YIn5O2 in P-3m1 by DFT-r2SCAN → enthalpy of formation -1.32 eV atom⁻¹
Pt5Te6 in R-3m, no. 166, spin-orbit: if heavy by the Boltzmann equation for a metal (r2SCAN, scaled by Ziman's formula, with PBEsol's spin-orbit correction) → phonon contribution to the resistivity at 77 K from Ziman's formula with the r2SCAN functional and any spin-orbit coupling (SOC) correction 5.29 μΩ cm
K2NiP2 in Cmcm, no. 63 by DD-RSH-CAM → calculated minimum direct energy gap less the fundamental gap with the dielectric-dependent range-separated hybrid DD-RSH-CAM 0.15 eV
LaPdSi3 in I4mm, no. 107, (110) surface plane by DFT-r2SCAN → electron work function 3.93 eV
NbSe2I2 in C2/m, no. 12 by r2SCAN+D4 → bulk modulus K 20 GPa
ZnGaAlO4 in Imma, no. 74 by DD-r2SCANH with spin-orbit coupling → Eg^dir − Eg (DD-r2SCANH) 0.08 eV
Ba3Au4Ga4 in Immm, no. 71 by DFT-r2SCAN → enthalpy of formation -0.66 eV atom⁻¹
Cd2ZnTe3 in P42/mmc, (211) surface by r2SCAN+rVV10 → γ_surf 0.21 J m⁻²